At the r2SCAN level, AuHf6Sb2 [P-62m] (remark: metallic, and in good metals electrons carry most of the heat) shows a B/G of 2.08, a longitudinal wave velocity of 4.10 km/s, a transverse speed of sound of 2.22 km/s, a mean acoustic wave velocity of 2.48 km/s, a Θ_D of 265 K and a minimum lattice contribution to the thermal conductivity of 0.62 W/m-K. According to r2SCAN+U, Cr2WF8 [P-1] has a B/G of 3.08, a longitudinal wave velocity of 4.33 km/s, a transverse speed of sound of 2.06 km/s, a mean acoustic wave velocity of 2.32 km/s, a Θ_D of 293 K and a minimum lattice contribution to the thermal conductivity of 0.85 W/m-K. At the r2SCAN level, ZnAu2Mg4 [R-3m] (remark: metallic, and in good metals electrons carry most of the heat) shows a B/G of 2.49, a longitudinal wave velocity of 3.91 km/s, a transverse speed of sound of 2.00 km/s, a mean acoustic wave velocity of 2.24 km/s, a Θ_D of 250 K and a minimum lattice contribution to the thermal conductivity of 0.62 W/m-K. At the r2SCAN level, Zn2Cu3Pt3 [Pmmm] (remark: metallic, and in good metals electrons carry most of the heat) shows a B/G of 2.86, a longitudinal wave velocity of 4.46 km/s, a transverse speed of sound of 2.18 km/s, a mean acoustic wave velocity of 2.45 km/s, a Θ_D of 307 K and a minimum lattice contribution to the thermal conductivity of 0.87 W/m-K.